DFT results

At the transition-state theory on optB88-vdW//r2SCAN+rVV10 level, the reaction [C4H9S]* + Hf(NMe2)4 → NMe2* + [C4H9S]Hf(NMe2)3 (Hf(NMe2)4 = tetrakis(dimethylamido)hafnium) at a full inhibitor layer of butanethiol (bound by BuSH → C4H9S* + H*; 0.8 per nm²) on adsorbate-free amorphous HfO₂ (1.19 nm² supercell, gas pressure 10 Pa) (remark: not checked against measurements; in the adsorbed product the ligand only bridges to the surface; one patch of a glass that a learned potential made; with estimated vibrations) shows a Arrhenius activation energy of desorption of the gaseous product (250 °C) of 1.33 eV and a log10 of the rate constant of desorption of the gaseous product in s⁻¹ (250 °C) of 9.5.